tetragonal FMgPSr (P4/nmm, no. 129) was studied in DD-r2SCANH, where its median energy of the optical transitions equals 6.154 eV.
Within hybrid DFT (HSE06), tetragonal GeO6SiSr2 (P4/mmm, no. 123) (superlattice with a 1 + 1 repeat) is found to have a median energy of the optical transitions of 12.61 eV.
Within hybrid DFT (HSE06), monoclinic Ge4SSeTe2 (Pm, no. 6) (superlattice with a 2 + 2 repeat) is found to have a median energy of the optical transitions of 2.913 eV.
monoclinic C3Mg2 (C2/m, no. 12) was studied in hybrid DFT (HSE06), where its median energy of the optical transitions equals 5.112 eV.